{"compound": "adsorbate-free Ir(111)", "system": "surface Ir atom (bonded to 9 Ir, and to O of the adsorbate; level with the adsorbate-free surface's top heavy atom) beside reacted WOCl4 (split into Cl3OW (on Ir) and Cl (on Ir)), at a coverage of 0.98/nm²", "method": "r2SCAN on r2SCAN+rVV10 geometries", "remark": "other products may be lower", "Bader charge of Ir (ground state) [e]": 0.12, "Bader charge of Ir (with the core hole, counting its charge) [e]": -0.04}